Compound  Symmetry  System  Theory  Result
KNa3Ag2Sb2  Pm  -  r²SCAN+rVV10  hole effective mass at 15° from [10−1] 0.62 m0; mh* along b 0.75 m0; hole effective mass at 20° from [101] 2.0 m0
La2RuIr3Ge4  P-4m2  99Ru Mössbauer spectrum  r²SCAN  isomer shift at Ru nuclei with respect to a metallic Ru absorber -0.47 mm/s; quadrupole coupling eQV_zz at the Ru site 0.35 mm/s; principal EFG component Vzz at the Ru site 4.49 ×10²¹ V/m²; EFG asymmetry (Ru) 0.00
Cs2NaPO4  P21/m  -  r²SCAN  electron effective mass at 26° from [10−1] 0.39 m0; electron effective mass along b 0.43 m0; electron effective mass at 8° from [101] 0.45 m0
Ti7Al6  R-3m  -  r²SCAN  Bader volume averaged over Ti sites 14.2 Å³; Bader volume averaged over Al sites 19.1 Å³